DFT results

We ran SG4 on Br2 H4 O2 Pb1 (space group C2/m) and found that its electron effective mass m* is 0.64 m0. When beta-Ga<sub>2</sub>Se<sub>3</sub> is calculated with DFT-PBEsol, the electron effective mass m* is 0.13 m0. We ran WC on Ba1 Fe1 O6 Sr1 Y1 (space group F-43m) (remark: doubtful: the gap is so narrow that the bands may be inverted) and found that its electron effective mass m* is 0.79 m0. When C<sub>6</sub>H<sub>6</sub>In<sub>2</sub>F<sub>2</sub>O<sub>4</sub> (space group P-1) is calculated with DFT (LDA), the electron effective mass m* is 1.00 m0. We ran MS0 on I1 Li6 O5 P1 (space group F-43m) (under biaxial strain of +3% in the (001) plane, other dimensions fixed) and found that its electron effective mass m* is 0.53 m0. When vacancy-ordered double perovskite Rb<sub>2</sub>SeBr<sub>6</sub> (at a pressure of 4 GPa) is calculated with TASK, the electron effective mass m* is 0.34 m0. We ran DFT-r2SCAN on hexagonal Y<sub>2</sub>O<sub>3</sub> (space group P-3m1) (-3.6% uniaxial deformation along [1-100], cell otherwise fixed) and found that its electron effective mass m* is 0.80 m0. When Al4 Ga3 In1 N8 (space group P3m1) (under uniaxial strain of +2.25% in the [0001] direction) is calculated with DFT-PBEsol, the electron effective mass m* is 0.27 m0.